Simulation summary

Re2SeTe3 (P-1)
functional: rVV10
remark: without LO-TO splitting
highest zone-center phonon frequency: 272 cm⁻¹

monoclinic Ir2La3Ca2 (C2/m)
functional: SevenNet-0 (machine-learned potential)
remark: without LO-TO splitting
highest zone-center phonon frequency: 163 cm⁻¹

Nb4W3 (Cm)
functional: GGA-PBEsol
remark: without LO-TO splitting
highest zone-center phonon frequency: 251 cm⁻¹

triclinic Cu13Ni2 (P-1)
functional: GGA-PBEsol
remark: without LO-TO splitting
highest zone-center phonon frequency: 263 cm⁻¹

tetragonal AlNiSc2 (P4/mmm)
functional: SevenNet-0 (machine-learned potential)
remark: without LO-TO splitting
highest zone-center phonon frequency: 213 cm⁻¹

hexagonal GaZnZr4C2 (P-6m2)
functional: SevenNet-l3i5 (machine-learned potential)
remark: without LO-TO splitting
highest zone-center phonon frequency: 489 cm⁻¹

orthorhombic ZnNi2Ca2 (Immm)
functional: GGA-PBEsol
remark: without LO-TO splitting
highest zone-center phonon frequency: 222 cm⁻¹

rhombohedral Co8V5 (R-3m)
functional: r2SCAN meta-GGA
remark: doubtful; without LO-TO splitting
highest zone-center phonon frequency: 402 cm⁻¹

tetragonal Cu2AgPt (P4/mmm)
functional: PET-OMat-S (machine-learned potential)
remark: without LO-TO splitting
highest zone-center phonon frequency: 214 cm⁻¹

rhombohedral CoFeMn2 (R3m)
functional: r2SCAN meta-GGA
remark: doubtful; without LO-TO splitting
highest zone-center phonon frequency: 275 cm⁻¹

RhCo2Ni (P4mm)
functional: GGA-PBEsol
remark: without LO-TO splitting
highest zone-center phonon frequency: 262 cm⁻¹

orthorhombic SnZrS2Se2 (Pmn2_1)
functional: rVV10
remark: without LO-TO splitting
highest zone-center phonon frequency: 302 cm⁻¹

tetragonal Ni4Rh5 (I4/mmm)
functional: PET-OMat-S (machine-learned potential)
remark: without LO-TO splitting
highest zone-center phonon frequency: 234 cm⁻¹

orthorhombic PtMoTi3 (Cmcm)
functional: EAM (force field)
remark: without LO-TO splitting
highest zone-center phonon frequency: 284 cm⁻¹

Au2AgZn (R-3m)
functional: SevenNet-l3i5 (machine-learned potential)
remark: without LO-TO splitting
highest zone-center phonon frequency: 198 cm⁻¹

rhombohedral Al4Cu2Ti (R3m)
functional: GGA-PBEsol
remark: without LO-TO splitting
highest zone-center phonon frequency: 337 cm⁻¹

tetragonal Ni2PtCo2 (I4/mmm)
functional: GGA-PBEsol
remark: without LO-TO splitting
highest zone-center phonon frequency: 264 cm⁻¹

monoclinic Tl3Cs2Cl5 (C2/m)
functional: GGA-PBEsol
remark: without LO-TO splitting
highest zone-center phonon frequency: 153 cm⁻¹

tetragonal ScYSi (I4/mmm)
functional: GGA-PBEsol
remark: without LO-TO splitting
highest zone-center phonon frequency: 279 cm⁻¹

hexagonal AlTi4SiN2 (P-6m2)
functional: GGA-PBEsol
remark: without LO-TO splitting
highest zone-center phonon frequency: 613 cm⁻¹

NbW2Mo (F-43m)
functional: GGA-PBEsol
remark: without LO-TO splitting
highest zone-center phonon frequency: 250 cm⁻¹

CsYMnBr6 (P312)
functional: MACE-MPA-0 (machine-learned potential)
remark: without LO-TO splitting
highest zone-center phonon frequency: 202 cm⁻¹

orthorhombic SnPtSe (Pca2_1)
functional: GGA-PBEsol
remark: without LO-TO splitting
highest zone-center phonon frequency: 213 cm⁻¹

monoclinic MnCr5 (C2/m)
functional: GGA-PBEsol
remark: without LO-TO splitting
highest zone-center phonon frequency: 347 cm⁻¹

tetragonal Cu4Ag2Ni (I4mm)
functional: MACE-MPA-0 (machine-learned potential)
remark: without LO-TO splitting
highest zone-center phonon frequency: 224 cm⁻¹

orthorhombic MoW2Nb2Ta (Cmmm)
functional: GGA-PBEsol
remark: without LO-TO splitting
highest zone-center phonon frequency: 242 cm⁻¹

orthorhombic MoTiV2O8 (Immm)
functional: CHGNet 0.3.0 (machine-learned potential)
remark: without LO-TO splitting
highest zone-center phonon frequency: 582 cm⁻¹

tetragonal PtRu2Sc3 (P4/mmm)
functional: MACE-MPA-0 (machine-learned potential)
remark: without LO-TO splitting
highest zone-center phonon frequency: 281 cm⁻¹

tetragonal IrTi2Si2 (P4/mbm)
functional: GGA-PBEsol
remark: without LO-TO splitting
highest zone-center phonon frequency: 484 cm⁻¹

monoclinic CsAsH (C2/m)
functional: GGA-PBEsol
remark: without LO-TO splitting
highest zone-center phonon frequency: 1940 cm⁻¹

tetragonal Rh4Sc (I4/m)
functional: GGA-PBEsol
remark: without LO-TO splitting
highest zone-center phonon frequency: 241 cm⁻¹

rhombohedral Al2Ag5 (R-3m)
functional: MACE-MPA-0 (machine-learned potential)
remark: without LO-TO splitting
highest zone-center phonon frequency: 226 cm⁻¹